Calculated properties

Mo2TaNbAs6 in Cm, at 3 GPa
functional: DFT-PBEsol
V/N: 17.3 Å^3/atom

In3GaTa4O16 in C2, #5, fixed In3GaV4O16 cell
functional: LDA+U
conduction-band effective mass: 1.04 m_0

SnGeO4 in Cmmm, #65, (100) plane strained biaxially by +2.4%
functional: DFT-PBEsol
V/N: 11.2 Å^3/atom

Nb4W5Mo in P4/mmm, #123
functional: DFT-PBEsol
reflectance at 589 nm: 58.04 %
n at 193 nm: 0.997
extinction coefficient at 193 nm: 3.152

CsPdO6Cl in P312
functional: PBEsol+DMFT
largest long-lived d-shell local moment in the paramagnetic state: 0.000 μ_B
largest instantaneous d-shell magnetic moment: 1.118 μ_B

HfTaGaC in P-3m1, #164
functional: DFT-PBEsol
electronic DOS in a window of about ±0.2 eV centered on the Fermi energy: 0.279 states/eV per atom

BaCaSeTe in Cm, #8
functional: DFT-r2SCAN
E_form: -2.13 eV/atom

RhCo3N in Pm-3m, #221
functional: r2SCAN+SOC
electronic DOS in a window of about ±0.2 eV centered on the Fermi energy: 0.910 states/eV per atom
largest single-site spin moment (m_max): 1.808 μ_B
largest absolute orbital contribution to an atom's magnetic moment: 0.099 μ_B

Ti2WAl in P4/mmm, #123
functional: DFT-PBEsol
C13: 106.8 GPa
C33: 215.1 GPa
C44: 86.54 GPa
polycrystalline Poisson's ratio ν (Hill average): 0.281
polycrystalline P-wave velocity: 5.659 km s⁻¹
vt (polycrystal): 3.125 km s⁻¹

Pb3Mg3SSe5 in P3m1, #156
functional: DFT-HSE06
calculated VBM–CBM gap: 0.97 eV

AuRhO2 in R-3m, #166, +5.4% shear, axes [1-100] and [0001]
functional: DFT-r2SCAN
remark: doubtful: two programs disagree under PBEsol
reciprocal of the direction-averaged inverse hole effective mass: 2.190 m_0
median photon energy of the optical transitions: 3.485 eV

Ba2InP2 in Cmc2_1, #36
functional: DFT-r2SCAN
V/N: 32.4 Å^3/atom

Nb11Mo in Immm, #71
functional: DFT-r2SCAN
V/N: 17.8 Å^3/atom

M'-lutetium orthotantalate in P2/c, #13, (100) plane strained biaxially by +1%
functional: DFT-PBEsol
conduction-band effective mass: 1.88 m_0

SrLa2Zn3Ag3 in P-62m, #189
functional: PET-OMat-S (machine-learned potential)
E_form: -0.32 eV/atom

AgCu2Al in P4/mmm
functional: MACE-MPA-0 (machine-learned potential)
C44: 71.75 GPa
polycrystalline Poisson's ratio ν (Hill average): 0.352
polycrystalline P-wave velocity: 4.729 km s⁻¹
vt (polycrystal): 2.261 km s⁻¹
θD from the mean sound velocity: 313.7 K

BaCaAsBr in R-3m, #166
functional: DFT-HSE06
calculated minimum direct band gap: 2.835 eV

SnGeO3 in R-3, #148, +2% [11-20] uniaxial strain
functional: rev-vdW-DF2
remark: doubtful
conduction-band effective mass: 0.89 m_0

C6H2F4 (tetrafluorobenzene) in P2_1/c, #14
functional: PET-OMat-S+D3(BJ) (machine-learned potential)
remark: doubtful: it relaxed to a cell whose proportions differ from the given one's by over 8%
min. optical phonon freq. at Γ (imag. as negative): 51.11 1/cm

hcp nickel, (10-10) plane strained biaxially by -3%
functional: MACE-MPA-0 (machine-learned potential)
E(ε) − E(0): 22.53 meV atom⁻¹
mean in-plane stress σ∥ (positive = tensile): -11.49 GPa

Ir3Fe3Pd in Cmcm, #63
functional: MACE-MPA-0 (machine-learned potential)
V/N: 13.8 Å^3/atom

YPd5Al4 in P4/mmm
functional: DFT-HSE06
remark: doubtful
electronic DOS in a window of about ±0.2 eV centered on the Fermi energy: 0.311 states/eV per atom

Nb6MoPd in Cmmm, #65, external pressure of 6 GPa
functional: DFT-r2SCAN
lattice parameter a: 6.425 angstrom
unit-cell parameter b: 12.84 angstrom
unit cell dimension c: 3.256 angstrom
crystallographic density Dx: 9.398 g/cm^3
average distance from each atom to its closest neighbor: 2.775 angstrom
minimum distance from Nb to its nearest neighbors: 2.758 angstrom

V4AuAlC2 in P-6m2
functional: DFT (LDA)
calculated VBM–CBM gap: 0.00 eV